Calculated properties

Task: estimate the r2SCAN result for the 189Os Mössbauer spectrum of Li3Mg2OsO6 (C2/m).
Answer: osmium nuclear quadrupole coupling e²Qq 2.27 mm/s, principal EFG component Vzz at the Os site 3.19 ×10²¹ V/m² and η of the EFG at Os 0.43

Task: estimate the r2SCAN+SOC result for manganese iron boride (MnFeB3) (Cmcm).
Answer: MAE per unit volume 0.53 MJ/m³ and magnetic anisotropy energy (MAE) 0.065 meV per magnetic atom

Task: estimate the r2SCAN result for Ba4CdIn (P4/mmm).
Answer: principal EFG component Vzz at the Cd site 0.84 ×10²¹ V/m² and η of the EFG at Cd 0.00

Q: What does r2SCAN+SOC give for silver manganese gold oxide (AgMnAuO4) (Imma)?
A: The MAE per unit volume is 0.081 MJ/m³ and the magnetic anisotropy energy (MAE) is 0.045 meV per magnetic atom.

Q: What does r2SCAN give for the Mössbauer signal from 197Au nuclei in intermetallic Y2NiAu (Amm2)?
A: The Mössbauer quadrupole splitting of gold is -2.66 mm/s, the principal EFG component Vzz at the Au site is -23.6 ×10²¹ V/m² and the η of the EFG at Au is 0.61.

Q: What does r2SCAN+rVV10 give for thallium holmium uranium sulfide (Tl3Ho3US8) (R-3m)?
A: The magnitude of the U spin magnetic moment with spin-orbit coupling, excluding 4f moments is 1.75 μB.

Task: estimate the r2SCAN with HSE06 band edges result for a Nd dopant on a Ba site in Ba4Sb6O19 (I23) (in the growth limit that most favours this defect) (remark: further charges may be stable).
Answer: ΔHf (EF = E_VBM + Eg/2) 0.56 eV

Task: estimate the r2SCAN result for intermetallic MnNi4Ga3 (R-3m).
Answer: universal anisotropy index A^U 3.9

Q: What does r2SCAN give for the Mössbauer signal from 193Ir nuclei in intermetallic Ta14NbIr (Cmmm)?
A: The Mössbauer quadrupole splitting of iridium is -0.56 mm/s, the principal EFG component Vzz at the Ir site is -3.35 ×10²¹ V/m² and the η of the EFG at Ir is 0.69.

Q: What does r2SCAN+SOC give for KCrSe2 (R-3m)?
A: The orbital moment per Se atom (M ∥ c) is 0.006 μB and the μ_orb of Se (spins ∥ a) is 0.005 μB.

Q: What does HSE06 give for thallium samarium bismuth sulfide (Tl3SmBi2S6) (C2/m) (remark: 4f levels left out)?
A: The computed Eg (with SOC) is 1.20 eV and the computed spin-orbit-corrected direct band-gap energy is 1.60 eV.

Q: What does r2SCAN+SOC give for vanadium nickel arsenide (V2Ni9As) (P4/mmm)?
A: The orbital moment per As atom (M ∥ c) is 0.000 μB and the μ_orb of As (spins ∥ a) is 0.003 μB.

Task: estimate the r2SCAN result for intermetallic La2RhGa10 (I4/mmm).
Answer: elastic tensor component C44 20.1 GPa

Q: What does r2SCAN give for intermetallic ZrNiIr (P6_3/mmc)?
A: The principal EFG component Vzz at the Ir site is -23.1 ×10²¹ V/m², the η of the EFG at Ir is 0.00, the Ir quadrupolar coupling magnitude is 457 MHz and the highest pure quadrupole resonance frequency of iridium is 228 MHz.

Q: What does r2SCAN with HSE06 band edges give for the Mn interstitial in silicon (in the growth limit that most favours this defect)?
A: The defect formation energy at the valence band maximum (q = +2) is 1.38 eV.

Task: estimate the r2SCAN+SOC result for intermetallic MnNi9Cu2 (P4/mmm).
Answer: orbital moment per Mn atom (M ∥ c) 0.013 μB and μ_orb of Mn (spins ∥ a) 0.014 μB

Task: estimate the r2SCAN+rVV10 result for KAlH4P4O14 (P-1) (calculated at 300 K).
Answer: lattice contribution to the thermal conductivity parallel to a 3.1 W m⁻¹ K⁻¹, lattice thermal conductivity along the b axis 2.2 W m⁻¹ K⁻¹ and lattice thermal conductivity along [001] 2.8 W m⁻¹ K⁻¹

Q: What does HSE06+SOC give for valence-band holes in Sn4GeTe4Se (R3m)?
A: The (PF/τ)_max (300 K, abs(S) ≥ 100 μV/K) is 2.8 ×10¹⁰ W/(m K² s) and the (PF/τ)_max (600 K, abs(S) ≥ 100 μV/K) is 43 ×10¹⁰ W/(m K² s).

Task: estimate the r2SCAN result for CaC6 (P63/mmc).
Answer: T_vis of a 10 nm film 64 %

Task: estimate the HSE06 result for a N dopant on a S site in TbSF (P4/nmm) (remark: 4f levels left out).
Answer: (1+/2+) thermodynamic transition level above the valence band edge 0.59 eV, (1+/2+) thermodynamic transition level below the conduction band edge 1.59 eV, (1-/1+) thermodynamic transition level above the valence band edge 0.89 eV and (1-/1+) thermodynamic transition level below the conduction band edge 1.29 eV

Task: estimate the r2SCAN+rVV10 with HSE06 band edges result for monolayer BiOI on W(110) (remark: this method failed a lab check: a barrier's change between two contacts, against spectra).
Answer: Schottky barrier to the conduction band -0.669 eV

Q: What does r2SCAN+rVV10 with HSE06 band edges give for a SnS2 (0001)/Bi2Te2Se (0001) heterostructure (remark: this method missed its lab check)?
A: The electron barrier from Bi2Te2Se into SnS2 is 0.25 eV.

Task: estimate the r2SCAN+SOC result for CrNi14Zn (P4/mmm).
Answer: orbital moment per Cr atom (M ∥ c) 0.003 μB and μ_orb of Cr (spins ∥ a) 0.006 μB

Q: What does HSE06+SOC give for electrons in CsNaSe (P4/nmm)?
A: The Seebeck coefficient at 300 K and a carrier concentration of 1e+18 cm⁻³ is -320 uV/K, the Seebeck coefficient at 300 K and a carrier concentration of 1e+19 cm⁻³ is -141 uV/K and the Seebeck coefficient at 300 K and a carrier concentration of 1e+20 cm⁻³ is -38 uV/K.